Simulation summary

VRuCoSi3 in #160, neutral missing Ru atom, 24 atoms per supercell by r2SCAN -> average nearest-neighbor outward relaxation at the defect site -0.147 Å, maximum host-atom displacement Δr_max 0.440 Å
Nb2Cr in #139, neutral missing Nb atom, 27 atoms per supercell by r2SCAN -> average nearest-neighbor outward relaxation at the defect site -0.031 Å, maximum host-atom displacement Δr_max 0.145 Å
Si6GeSn5 in #8, neutral Si-on-Sn antisite (site 4 of 5), 36 atoms per supercell by r2SCAN -> average nearest-neighbor outward relaxation at the defect site -0.169 Å, maximum host-atom displacement Δr_max 0.215 Å
Sn2Si6C5Ge3 in #6, neutral Ge-on-Sn antisite (next to 3 C and 1 Ge), 32 atoms per supercell by r2SCAN -> average nearest-neighbor outward relaxation at the defect site -0.093 Å, maximum host-atom displacement Δr_max 0.182 Å
BiTaO4 in Pnc2, neutral Ta vacancy, 24-atom cell by r2SCAN -> average nearest-neighbor outward relaxation at the defect site 0.364 Å, maximum host-atom displacement Δr_max 0.514 Å
CoAg2CuSn4 in P2/m, neutral Co-on-Sn antisite (6-fold site), 32-atom cell by r2SCAN -> average nearest-neighbor outward relaxation at the defect site -0.114 Å, maximum host-atom displacement Δr_max 0.255 Å
FrInO2 in I-42d, neutral In vacancy, 32-atom cell by r2SCAN -> average nearest-neighbor outward relaxation at the defect site 0.192 Å, maximum host-atom displacement Δr_max 0.404 Å
TiTa4NbC6 in #156, neutral Ta-on-Nb antisite, 48 atoms per supercell by r2SCAN -> average nearest-neighbor outward relaxation at the defect site -0.013 Å, maximum host-atom displacement Δr_max 0.013 Å
BaCaMgZn in #216, neutral missing Mg atom, 32 atoms per supercell by r2SCAN -> average nearest-neighbor outward relaxation at the defect site -0.021 Å, maximum host-atom displacement Δr_max 0.161 Å
RaSr2F6 in I4/mmm, neutral Ra vacancy, 36-atom cell by r2SCAN -> average nearest-neighbor outward relaxation at the defect site 0.206 Å, maximum host-atom displacement Δr_max 0.276 Å
NbWSi2C4 in #156, neutral missing Si atom (site 1 of 2), 32 atoms per supercell by r2SCAN -> average nearest-neighbor outward relaxation at the defect site 0.208 Å, maximum host-atom displacement Δr_max 0.238 Å
Ge2SiC in #6, neutral missing Ge atom (site 2 of 6), 24 atoms per supercell by r2SCAN -> average nearest-neighbor outward relaxation at the defect site -0.216 Å, maximum host-atom displacement Δr_max 0.349 Å